Computed values

| Compound | Space group | Case | Functional | Result |
|---|---|---|---|---|
| L12 TaRh3 | - | vanadium-for-Rh substitution, 1 in every 24 substituted | DFT-r2SCAN | lattice parameter along the a axis 3.867 angstrom; ⟨d_NN⟩ (dopant site, 12-fold coordination) 2.731 angstrom; atomic volume change ΔΩ/Ω_0 0.254 % |
| HfTiNb6 | Cmmm | Ta substituting for Nb (next to 2 Hf, 10 Nb and 2 Ti), 1 in 24 | DFT-r2SCAN | lattice parameter along the a axis 6.626 angstrom; b lattice parameter 9.443 angstrom; cell length c 4.682 angstrom; ⟨d_NN⟩ (dopant site, 14-fold coordination) 3.060 angstrom; atomic volume change ΔΩ/Ω_0 0.030 % |